DFT results

r2SCAN predicts that enargite-type Cu3PSe4(1 0 0) (CuPSe2-terminated, with Cu2Se2 beneath, from the bulk band edges) has an EA of 5.14 eV.
HSE06 predicts that Cs2MnV2O6Br2(0 1 0) (space group Cmm2) (MnBr2-terminated, with O beneath, from the bulk band edges) has an EA of 4.70 eV.
r2SCAN+rVV10 predicts that Pb2CdO2Cl2(0 0 1) (space group C2/m) (Cl-terminated, with Pb beneath, from the bulk band edges) has an EA of 3.20 eV.
r2SCAN+rVV10 gives NaP15(0 0 1) (space group P-1) (P-terminated, with 2 P, 2 P, P and P beneath, from the bulk band edges) an EA of 4.10 eV.
HSE06 gives SrMn(SO4)2(10-14) (space group R-3) (O-terminated, with O and O beneath, from the bulk band edges) an EA of 1.38 eV.
HSE06 gives the (0001) surface of indium β-alumina (InAl11O17) (terminated by a half-occupied layer of InO, with Al beneath, from the bulk band edges) an EA of 1.43 eV.
HSE06 predicts that Ca2ZnN2(1 0 1) (space group I4/mmm) (Ca-terminated, with N beneath, from the bulk band edges) has an EA of 0.72 eV.
r2SCAN gives the (010) surface of Ge7Si25 (space group P1) (ending in Ge2Si6 over Ge2Si6 and GeSi7, from the bulk band edges) an EA of 4.31 eV.
r2SCAN+U gives Ba2NiF6(0 0 1) (space group I4/mmm) (NiF2-terminated, with F beneath, from the bulk band edges) an EA of 1.55 eV.
r2SCAN predicts that Ba3CaNb2O9(10-10) (space group P-3m1) (terminated by a half-occupied layer of BaCaO, with 2 O beneath, from the bulk band edges) has an EA of 0.96 eV.
r2SCAN predicts that the (110) surface of Zn4OS3 (space group P-43m) (ending in Zn over 2 S, from the bulk band edges) has an EA of 5.04 eV.
r2SCAN gives the (110) surface of Ta3N5 (space group Cmcm) (ending in 2 N over N, from the bulk band edges) an EA of 4.23 eV.
HSE06 gives the (210) surface of MgHg3Se4 (space group P-43m) (ending in Hg (out of MgHg) over half a plane of Se, half a plane of Hg and 2 Se, from the bulk band edges) an EA of 5.13 eV.
r2SCAN+rVV10 gives UH12C8O6(0 1 1) (space group P-1) (H-terminated, with C and 2 H beneath, from the bulk band edges) an EA of 4.39 eV.
HSE06 gives CuSeO4·5H2O(0 0 1) (space group P-1) (terminated by a half-occupied layer of Cu, with O beneath, from the bulk band edges) an EA of 3.51 eV.
r2SCAN predicts that the (010) surface of KCuAlF6 (space group Pnma) (ending in half a plane of F over half a plane of AlF2, half a plane of F and KCuF2, from the bulk band edges) has an EA of 6.42 eV.